Compound & System & Method & Remark & Result \\
\hline
α-quartz SiO$_2$(0001) with 9.7 Q2 silanols (OH groups) per nm² & etch step (*O)2Si(OH)2 + H2O(g) → (*O)Si(OH)3 + *OH (H2O breaking the Si-O back bond), surface area of 1.44 nm² per cell & transition-state theory on HSE06-D3(BJ)//r2SCAN+rVV10 & r2SCAN+rVV10 missed its lab check on barriers & log10 of the rate per vacant site in s⁻¹ for barrier crossing from the gas phase, 1 Torr and 25 °C -23.4; log10 of the rate per vacant site in s⁻¹ for barrier crossing from the gas phase, 1 Torr and 250 °C -12.5; log10 of the rate per vacant site in s⁻¹ for barrier crossing from the gas phase, 1 Torr and 600 °C -6.6; log10 of the rate constant (s⁻¹) from the adsorbed state at 25 °C -20.8; log10 of the rate constant (s⁻¹) from the adsorbed state at 250 °C -6.7; log10 of the rate constant (s⁻¹) from the adsorbed state at 600 °C 0.8 \\
(2×1)-reconstructed Si(100) carrying one Cl on every dimer atom & etch step (*Si)2(*SiCl)GeCl + HCl(g) → (*Si)(*SiCl)GeCl2 + *SiH (HCl breaking the Ge-Si back bond; Ge in place of the reacting Si atom), surface area of 1.18 nm² per cell & transition-state theory on HSE06-D3(BJ)//r2SCAN+rVV10 & r2SCAN+rVV10 missed its lab check on barriers; a lower path may exist & log10 of the rate per vacant site in s⁻¹ for barrier crossing from the gas phase, 1 Torr and 25 °C -23.5; log10 of the rate per vacant site in s⁻¹ for barrier crossing from the gas phase, 1 Torr and 250 °C -12.3; log10 of the rate per vacant site in s⁻¹ for barrier crossing from the gas phase, 1 Torr and 600 °C -6.1; log10 of the rate constant (s⁻¹) from the adsorbed state at 25 °C -17.4; log10 of the rate constant (s⁻¹) from the adsorbed state at 250 °C -5.1 \\
otherwise H-covered Si(001)-2×1 & reaction NH3(g) → NH2* + H* (dissociative adsorption; NH2 goes to the Si atom and H to the Ge atom) at the two atoms of one dimer (bare Si and bare Ge), 2.36 nm² cell & transition-state theory on HSE06-D3(BJ)//r2SCAN+rVV10 & r2SCAN+rVV10 missed its lab check on barriers & log₁₀ of the rate of crossing the barrier from the gas, per free site, in s⁻¹, at p = 1 Torr and T = 600 °C 4.7; log₁₀ of the rate of crossing the barrier from the gas, per free site, in s⁻¹, at p = 1 Torr and T = 800 °C 4.3; log₁₀ of the rate of crossing the barrier from the gas, per free site, in s⁻¹, at p = 1 Torr and T = 1000 °C 4.1; log10 of the rate constant in s⁻¹ from the adsorbed state at 400 °C 5.9; log10 of the rate constant in s⁻¹ from the adsorbed state at 600 °C 7.5; log10 of the rate constant in s⁻¹ from the adsorbed state at 800 °C 8.5 \\
β-Si3N4(0001) with 6.0 NH2 and 6.0 NH per nm² & reaction N-SiH2Cl* + N2H4 → N-SiH2(NHNH2)* + HCl (co-reactant's ligand exchange; following N-H* + SiH2Cl2 → N-SiH2Cl* + HCl; the grafted Si is bonded to one NH of the surface), 1.50 nm² cell & transition-state theory on HSE06-D3(BJ)//r2SCAN+rVV10 & r2SCAN+rVV10 missed its lab check on barriers; the products lie above the transition state & log₁₀ of the rate of crossing the barrier from the gas, per free site, in s⁻¹, at p = 1 Torr and T = 100 °C -1.6; log₁₀ of the rate of crossing the barrier from the gas, per free site, in s⁻¹, at p = 1 Torr and T = 200 °C -1.2; log₁₀ of the rate of crossing the barrier from the gas, per free site, in s⁻¹, at p = 1 Torr and T = 300 °C -0.9; log₁₀ of the rate of crossing the barrier from the gas, per free site, in s⁻¹, at p = 1 Torr and T = 400 °C -0.7; log10 of the rate constant in s⁻¹ from the adsorbed state at 100 °C 4.8; log10 of the rate constant in s⁻¹ from the adsorbed state at 200 °C 6.1 \\
otherwise H-passivated Ge(001)-2×1 surface & reaction C2H2(g) → C2H2* (addition to dangling bonds; one C atom bonds to each site) at the two atoms of one dimer (bare Ge and bare Ge), A = 2.56 nm² per surface cell & transition-state theory on HSE06-D3(BJ)//r2SCAN+rVV10 & r2SCAN+rVV10 missed its lab check on barriers & log₁₀ of the rate of crossing the barrier from the gas, per free site, in s⁻¹, at p = 1 Torr and T = 300 °C 4.7; log₁₀ of the rate of crossing the barrier from the gas, per free site, in s⁻¹, at p = 1 Torr and T = 400 °C 4.4; log₁₀ of the rate of crossing the barrier from the gas, per free site, in s⁻¹, at p = 1 Torr and T = 500 °C 4.2; log10 of the rate constant in s⁻¹ from the adsorbed state at 300 °C 9.6; log10 of the rate constant in s⁻¹ from the adsorbed state at 400 °C 10.0; log10 of the rate constant in s⁻¹ from the adsorbed state at 500 °C 10.2 \\
otherwise hydrogen-terminated 4H-SiC(000$\bar{1}$) surface & reaction H(g) + F* → HF(g) (abstraction by a radical) at a surface C atom, hydrogen attached to an adjacent carbon atom, in-plane cell area 0.98 nm² & transition-state theory on HSE06-D3(BJ)//r2SCAN+rVV10 & r2SCAN+rVV10 missed its lab check on barriers & base-10 logarithm of the forward reaction rate (s⁻¹ per vacant site) for the gaseous reactant at 1 Torr and 1100 °C 3.9; base-10 logarithm of the forward reaction rate (s⁻¹ per vacant site) for the gaseous reactant at 1 Torr and 1350 °C 4.3; base-10 logarithm of the forward reaction rate (s⁻¹ per vacant site) for the gaseous reactant at 1 Torr and 1600 °C 4.6 \\
H-covered InP(001)-2×2 & reaction Zn(CH3)2(g) + H* → ZnCH3* + CH4(g) (exchange with a surface group; the molecule's C atom bonds to the surface group's H atom, and the rest of the molecule stays on the surface) at a surface P atom, one H on each dimer, 1.39 nm² cell & transition-state theory on rev-vdW-DF2//r2SCAN+rVV10 & not checked against measurements & log₁₀ of the rate of crossing the barrier from the gas, per free site, in s⁻¹, at p = 1 Torr and T = 400 °C -2.5; log₁₀ of the rate of crossing the barrier from the gas, per free site, in s⁻¹, at p = 1 Torr and T = 550 °C -1.7; log₁₀ of the rate of crossing the barrier from the gas, per free site, in s⁻¹, at p = 1 Torr and T = 700 °C -1.0; log10 of the rate constant in s⁻¹ from the adsorbed state at 400 °C 5.1; log10 of the rate constant in s⁻¹ from the adsorbed state at 550 °C 6.4; log10 of the rate constant in s⁻¹ from the adsorbed state at 700 °C 7.3 \\
amorphous AlOF & ligand transfer F* + BCl3 → Cl* + BFCl2, which hands Cl to a top Al atom (originally bonded to 4 F and 2 O), 1.39 nm² cell & transition-state theory on ωB97M-V//r2SCAN+rVV10 & r2SCAN+rVV10 missed its lab check on barriers; a lower path may exist; much of the barrier may be the way back from a partly reacted state; one site of one small amorphous model; the barrier may be largely the molecule's release from another site; the starting site has a lower form & log10 of the rate per vacant site in s⁻¹ for barrier crossing from the gas phase, 1 Torr and 150 °C 2.8; log10 of the rate per vacant site in s⁻¹ for barrier crossing from the gas phase, 1 Torr and 250 °C 2.6; log10 of the rate per vacant site in s⁻¹ for barrier crossing from the gas phase, 1 Torr and 350 °C 2.5; log10 of the rate constant (s⁻¹) from the adsorbed state at 150 °C 8.1; log10 of the rate constant (s⁻¹) from the adsorbed state at 250 °C 9.2; log10 of the rate constant (s⁻¹) from the adsorbed state at 350 °C 9.9 \\
α-AlF$_3$, (11$\bar{2}$0) surface & ligand transfer F* + HCl → Cl* + HF, which hands Cl to a top Al atom (originally bonded to 5 F), surface area of 1.39 nm² per cell & transition-state theory on HSE06-D3(BJ)//r2SCAN+rVV10 & r2SCAN+rVV10 missed its lab check on barriers; a lower path may exist; the products lie above the transition state & log10 of the rate per vacant site in s⁻¹ for barrier crossing from the gas phase, 1 Torr and 350 °C 4.5; log10 of the rate constant (s⁻¹) from the adsorbed state at 150 °C 7.8; log10 of the rate constant (s⁻¹) from the adsorbed state at 250 °C 8.8; log10 of the rate constant (s⁻¹) from the adsorbed state at 350 °C 9.5 \\
clean Si(001)-(2×1) with one Ga substituted at the closest like top-layer site that is not bonded to the reaction site & reaction SiH4(g) → SiH3* + H* (dissociative adsorption) at the two atoms of one dimer (bare Si and bare Si), A = 2.36 nm² per surface cell & transition-state theory on HSE06-D3(BJ)//r2SCAN+rVV10 & r2SCAN+rVV10 missed its lab check on barriers & log₁₀ of the rate of crossing the barrier from the gas, per free site, in s⁻¹, at p = 1 Torr and T = 400 °C 3.7; log₁₀ of the rate of crossing the barrier from the gas, per free site, in s⁻¹, at p = 1 Torr and T = 600 °C 3.6; log₁₀ of the rate of crossing the barrier from the gas, per free site, in s⁻¹, at p = 1 Torr and T = 800 °C 3.5; log₁₀ of the rate of crossing the barrier from the gas, per free site, in s⁻¹, at p = 1 Torr and T = 1000 °C 3.5; log10 of the rate constant in s⁻¹ from the adsorbed state at 400 °C 9.4; log10 of the rate constant in s⁻¹ from the adsorbed state at 600 °C 10.0 \\